1. w-boron nitride, -1.6% biaxial strain in the (11-20) plane: GFN1-xTB (tight binding) average electron effective mass 0.88 m_e
2. rock-salt calcium sulfide: r2SCAN average electron effective mass 0.41 m_e
3. InGaN2 (space group P3m1), +2.4% biaxial strain in the (0001) plane: PBEsol (remark: doubtful: the gap is so narrow that the bands may be inverted) average electron effective mass 0.04 m_e
4. NaCl-type cesium fluoride, at 6 GPa: r2SCAN average electron effective mass 0.54 m_e
5. SrMg2N2 (space group P-3m1), on the lattice of CaMg2N2: MS2 average electron effective mass 0.49 m_e
6. B2NP (space group P-4m2): PBE average electron effective mass 0.30 m_e
7. tetragonal ZnSr₂N₂ (space group I4/mmm, tetragonal), +2.25% biaxial strain in the (001) plane: PBE average electron effective mass 0.33 m_e
8. trigonal GaBNP (space group P3m1, trigonal), +1.2% biaxial strain in the (0001) plane: PBE average electron effective mass 0.22 m_e
9. InGaAl2N4 (space group I-4): PBEsol average electron effective mass 0.21 m_e
10. cubic Na₄H₃F (space group Pm-3m, cubic): PBE average electron effective mass 0.46 m_e
11. cubic barium fluoride (space group Fm-3m, cubic), on the lattice of PbF2: RPBE average electron effective mass 0.49 m_e
12. zinc oxide, +1.6% biaxial strain in the (0001) plane: WC average electron effective mass 0.15 m_e; vs observed: unstrained ZnO (P63mc): electron mass = 0.28 m_e (density-of-states)
13. smithsonite (zinc carbonate): mBJ average electron effective mass 0.89 m_e
14. cubic calcium fluoride (space group Fm-3m, cubic), -3% biaxial strain in the (001) plane: r²SCAN+rVV10 average electron effective mass 0.57 m_e
15. cubic ordered Mg₀.₇₅Zn₀.₂₅O (space group Pm-3m, cubic), -1% biaxial strain in the (001) plane: PBE average electron effective mass 0.27 m_e
16. hexagonal La2O3 (space group P-3m1), -2.4% uniaxial strain along [0001]: LDA average electron effective mass 1.22 m_e